KHF [C2/m] was studied in r²SCAN+rVV10, where its mean electron effective mass equals 1.30 m_e.
InZnNiZr [F-43m] was studied in DFT (r2SCAN), where its mean Bader basin volume (Zr) equals 14.7 Å³, its mean Bader basin volume (Ni) equals 16.5 Å³, its mean Bader basin volume (Zn) equals 15.6 Å³ and its mean Bader basin volume (In) equals 18.9 Å³.